First-principles data

compound, space group, theory, result
NbTlTeO6, Ima2, r²SCAN + SOC, energy separation of the spin-split valence bands 0.00 meV; spin-splitting energy ΔE (CB) 0.00 meV; k-linear conduction-band spin-splitting coefficient 0.05 eV Å
Pb2FrCl5, I4/mcm, r²SCAN + SOC, energy separation of the spin-split valence bands 0.00 meV; valence-band linear Rashba/Dresselhaus spin-splitting coefficient 0.00 eV Å; spin-splitting energy ΔE (CB) 0.00 meV; k-linear conduction-band spin-splitting coefficient 0.00 eV Å
SrThBr6, C2/m, r²SCAN + SOC, energy separation of the spin-split valence bands 0.00 meV; valence-band linear Rashba/Dresselhaus spin-splitting coefficient 0.00 eV Å; spin-splitting energy ΔE (CB) 0.00 meV; k-linear conduction-band spin-splitting coefficient 0.00 eV Å
CaBaAs2O7, P-1, r²SCAN + SOC, energy separation of the spin-split valence bands 0.00 meV; valence-band linear Rashba/Dresselhaus spin-splitting coefficient 0.00 eV Å; spin-splitting energy ΔE (CB) 0.00 meV; k-linear conduction-band spin-splitting coefficient 0.00 eV Å
C7H7NO2S, P21/c, r²SCAN + SOC, energy separation of the spin-split valence bands 0.00 meV; valence-band linear Rashba/Dresselhaus spin-splitting coefficient 0.00 eV Å; spin-splitting energy ΔE (CB) 0.00 meV; k-linear conduction-band spin-splitting coefficient 0.00 eV Å
ThPbRb2Se4, P2/m, r²SCAN + SOC, energy separation of the spin-split valence bands 0.00 meV; valence-band linear Rashba/Dresselhaus spin-splitting coefficient 0.00 eV Å; spin-splitting energy ΔE (CB) 0.00 meV; k-linear conduction-band spin-splitting coefficient 0.00 eV Å
K4Mo2O6S2·3H2O, C2/c, r²SCAN + SOC, energy separation of the spin-split valence bands 0.00 meV; valence-band linear Rashba/Dresselhaus spin-splitting coefficient 0.00 eV Å; spin-splitting energy ΔE (CB) 0.00 meV; k-linear conduction-band spin-splitting coefficient 0.00 eV Å
MgCl2·12H2O, P21/c, r²SCAN + SOC, energy separation of the spin-split valence bands 0.00 meV; valence-band linear Rashba/Dresselhaus spin-splitting coefficient 0.00 eV Å; spin-splitting energy ΔE (CB) 0.00 meV; k-linear conduction-band spin-splitting coefficient 0.00 eV Å
TlFrI2, R-3m, r²SCAN + SOC, energy separation of the spin-split valence bands 0.00 meV; valence-band linear Rashba/Dresselhaus spin-splitting coefficient 0.00 eV Å; spin-splitting energy ΔE (CB) 0.00 meV; k-linear conduction-band spin-splitting coefficient 0.00 eV Å
RaSrBiAt, R3m, r²SCAN + SOC, energy separation of the spin-split valence bands 0.00 meV; spin-splitting energy ΔE (CB) 2 meV; k-linear conduction-band spin-splitting coefficient 0.32 eV Å
Rb8OBr3Cl3, R-3m, r²SCAN + SOC, energy separation of the spin-split valence bands 0.00 meV; valence-band linear Rashba/Dresselhaus spin-splitting coefficient 0.00 eV Å; spin-splitting energy ΔE (CB) 0.00 meV; k-linear conduction-band spin-splitting coefficient 0.00 eV Å
RbC2O2, C2/m, r²SCAN + SOC, energy separation of the spin-split valence bands 0.00 meV; valence-band linear Rashba/Dresselhaus spin-splitting coefficient 0.00 eV Å; spin-splitting energy ΔE (CB) 0.00 meV; k-linear conduction-band spin-splitting coefficient 0.00 eV Å
ThAsO4Br, C2/m, r²SCAN + SOC, energy separation of the spin-split valence bands 0.00 meV; valence-band linear Rashba/Dresselhaus spin-splitting coefficient 0.00 eV Å; spin-splitting energy ΔE (CB) 0.00 meV; k-linear conduction-band spin-splitting coefficient 0.00 eV Å
FrOH·H2O, Cmc21, r²SCAN + SOC, energy separation of the spin-split valence bands 2 meV; spin-splitting energy ΔE (CB) 0.00 meV
PaBr11, P-1, r²SCAN + SOC, energy separation of the spin-split valence bands 0.00 meV; valence-band linear Rashba/Dresselhaus spin-splitting coefficient 0.00 eV Å; spin-splitting energy ΔE (CB) 0.00 meV; k-linear conduction-band spin-splitting coefficient 0.00 eV Å
C6H7NO6S2, P-1, r²SCAN + SOC, energy separation of the spin-split valence bands 0.00 meV; valence-band linear Rashba/Dresselhaus spin-splitting coefficient 0.00 eV Å; spin-splitting energy ΔE (CB) 0.00 meV; k-linear conduction-band spin-splitting coefficient 0.00 eV Å
CdNa2GeS4, I-4, r²SCAN + SOC, energy separation of the spin-split valence bands 0.00 meV; spin-splitting energy ΔE (CB) 0.00 meV
Ta2Rb3NCl10, I4/mmm, r²SCAN + SOC, energy separation of the spin-split valence bands 0.00 meV; valence-band linear Rashba/Dresselhaus spin-splitting coefficient 0.00 eV Å; spin-splitting energy ΔE (CB) 0.00 meV; k-linear conduction-band spin-splitting coefficient 0.00 eV Å
Mo2RuSe4, P-1, r²SCAN + SOC, energy separation of the spin-split valence bands 0.00 meV; valence-band linear Rashba/Dresselhaus spin-splitting coefficient 0.00 eV Å; spin-splitting energy ΔE (CB) 0.00 meV; k-linear conduction-band spin-splitting coefficient 0.00 eV Å
CuRhNa2H6, P-3m1, r²SCAN + SOC, energy separation of the spin-split valence bands 0.00 meV; valence-band linear Rashba/Dresselhaus spin-splitting coefficient 0.00 eV Å; spin-splitting energy ΔE (CB) 0.00 meV; k-linear conduction-band spin-splitting coefficient 0.00 eV Å
Sr2NaCsCl6, R3, r²SCAN + SOC, energy separation of the spin-split valence bands 56 meV; valence-band linear Rashba/Dresselhaus spin-splitting coefficient 0.26 eV Å; spin-splitting energy ΔE (CB) 0.00 meV
Sc2YCs3Te6, C2/m, r²SCAN + SOC, energy separation of the spin-split valence bands 0.00 meV; valence-band linear Rashba/Dresselhaus spin-splitting coefficient 0.00 eV Å; spin-splitting energy ΔE (CB) 0.00 meV; k-linear conduction-band spin-splitting coefficient 0.00 eV Å
Au4Br3Cl, Cmm2, r²SCAN + SOC, energy separation of the spin-split valence bands 0.00 meV; spin-splitting energy ΔE (CB) 0.00 meV; k-linear conduction-band spin-splitting coefficient 0.13 eV Å
C11H12O5, P1, r²SCAN + SOC, energy separation of the spin-split valence bands 0.00 meV; spin-splitting energy ΔE (CB) 0.00 meV
C13H10BrN3O, P-1, r²SCAN + SOC, energy separation of the spin-split valence bands 0.00 meV; valence-band linear Rashba/Dresselhaus spin-splitting coefficient 0.00 eV Å; spin-splitting energy ΔE (CB) 0.00 meV; k-linear conduction-band spin-splitting coefficient 0.00 eV Å
In5La3S12, Ia-3d, r²SCAN + SOC, energy separation of the spin-split valence bands 0.00 meV; valence-band linear Rashba/Dresselhaus spin-splitting coefficient 0.00 eV Å; spin-splitting energy ΔE (CB) 0.00 meV; k-linear conduction-band spin-splitting coefficient 0.00 eV Å
Bi2MoO10Te2, C2/c, r²SCAN + SOC, energy separation of the spin-split valence bands 0.00 meV; valence-band linear Rashba/Dresselhaus spin-splitting coefficient 0.00 eV Å; spin-splitting energy ΔE (CB) 0.00 meV; k-linear conduction-band spin-splitting coefficient 0.00 eV Å
LaAsP, P21/c, r²SCAN + SOC, energy separation of the spin-split valence bands 0.00 meV; valence-band linear Rashba/Dresselhaus spin-splitting coefficient 0.00 eV Å; spin-splitting energy ΔE (CB) 0.00 meV; k-linear conduction-band spin-splitting coefficient 0.00 eV Å
Se2S, C2, r²SCAN + SOC, energy separation of the spin-split valence bands 16 meV; valence-band linear Rashba/Dresselhaus spin-splitting coefficient 0.35 eV Å; spin-splitting energy ΔE (CB) 4 meV
AlTe, R-3m, r²SCAN + SOC, energy separation of the spin-split valence bands 0.00 meV; valence-band linear Rashba/Dresselhaus spin-splitting coefficient 0.00 eV Å; spin-splitting energy ΔE (CB) 0.00 meV; k-linear conduction-band spin-splitting coefficient 0.00 eV Å
HfCuKSeS2, Cmcm, r²SCAN + SOC, energy separation of the spin-split valence bands 0.00 meV; valence-band linear Rashba/Dresselhaus spin-splitting coefficient 0.00 eV Å; spin-splitting energy ΔE (CB) 0.00 meV; k-linear conduction-band spin-splitting coefficient 0.00 eV Å
In2Ca3As4, C2/c, r²SCAN + SOC, energy separation of the spin-split valence bands 0.00 meV; valence-band linear Rashba/Dresselhaus spin-splitting coefficient 0.00 eV Å; spin-splitting energy ΔE (CB) 0.00 meV; k-linear conduction-band spin-splitting coefficient 0.00 eV Å